DFT results

Compound	Space group	Case	Functional	Remark	Surface energy [J/m2]
monoclinic CoNiSi2 (cobalt nickel silicide)	#4	(100) surface plane, non-spin-polarized	r2SCAN	-	1.4
tetragonal Mo4Si7 (molybdenum silicide)	#116	(201) surface plane	r2SCAN	-	2.0
rhombohedral AlLaCaGeO6	#146	(02-21) surface plane	r2SCAN	-	1.4
OsSi2P4	Cc	(100) surface	r2SCAN	may be polar	1.6
cubic W3NiGa2C (tungsten nickel gallium carbide)	#227	(100) surface plane, non-spin-polarized	r2SCAN	-	2.4
tetragonal La-Pt compound LaPt12	#139	(110) surface plane	r2SCAN	-	1.6
Ga2AlN3	P-4m2	(101) surface	r2SCAN	may be polar	2.5
rhombohedral Zr3SrC2N2	#166	(0001) surface plane, another termination	r2SCAN	-	2.7
monoclinic Al3SbTe3	#8	(111) surface plane	r²SCAN+rVV10	-	0.6
triclinic K2Pb3O4 (potassium lead oxide)	#1	(110) surface plane	r2SCAN	-	0.4
CaIr2Si2	I4/mmm	(001) surface	r2SCAN	-	1.4
tetragonal Be2LiBO4	#121	(110) surface plane	r2SCAN	-	1.2
MoFe7As16	P2/m	(110) surface	r2SCAN	-	1.3
monoclinic NiCa2TeO6	#14	(101) surface plane	r2SCAN	-	1.3
Rb2ZnSiH6	P63mc	(10-13) surface	r2SCAN	perhaps lowered by a distortion	0.1
trigonal CsCuPd3Se4 (cesium copper palladium selenide)	#156	(01-12) surface plane	r²SCAN+rVV10	may be polar	0.5
orthorhombic GaMgBO4	#74	(011) surface plane	r2SCAN	-	0.3
Zn3Ge2Se4S3	C2221	(401) surface	r2SCAN	may be polar	0.5
cubic CaIrSi (calcium iridium silicide)	#198	(111) surface plane	r2SCAN	-	1.2
monoclinic SiOTe	#14	(001) surface plane	r²SCAN+rVV10	-	0.1
rhombohedral Pd3Se8 (palladium selenide)	#148	(10-11) surface plane	r2SCAN	-	0.3
cubic CaNiGe3 (calcium nickel germanide)	#223	(211) surface plane, non-spin-polarized	r2SCAN	-	0.7
tetragonal LaSr4AsSe4	#84	(100) surface plane	r²SCAN+rVV10	-	0.7
Mn4FeGe3	P-31m	(10-10) surface	r2SCAN	-	1.4